Zn4SeS3 (space group P-43m), Ge on Se's site, an ordered alloy, with the pure elements as reservoirs
functional: rev-vdW-DF2 with HSE06 band edges
remark: not checked against measurements
formation energy (EF = Eg/2): 3.85 eV
energetically most favorable charge state, Fermi level halfway between VBM and CBM: 0.00 e

CdTe (cadmium telluride), point defect Li(Cd), atoms exchanged with reservoirs of the pure elements
functional: r2SCAN+rVV10 with HSE06 band edges
remark: not checked against measurements
formation energy (EF = Eg/2): -0.50 eV
energetically most favorable charge state, Fermi level halfway between VBM and CBM: -1 e

InAl3P4 (space group P-43m), Be on Al's site, an ordered alloy, with the pure elements as reservoirs
functional: r2SCAN with HSE06 band edges
remark: not checked against measurements
formation energy (EF = Eg/2): 1.12 eV
energetically most favorable charge state, Fermi level halfway between VBM and CBM: -1 e

Ga7AlAs8 (space group F-43m), point defect Be(Ga), alloy with ordered site occupancy, 4a crystallographic site with 4 adjacent arsenic atoms, 2.46 Å away on average, μi set to the energy per atom of each pure element
functional: rev-vdW-DF2 with HSE06 band edges
remark: not checked against measurements
formation energy (EF = Eg/2): 0.04 eV
energetically most favorable charge state, Fermi level halfway between VBM and CBM: -1 e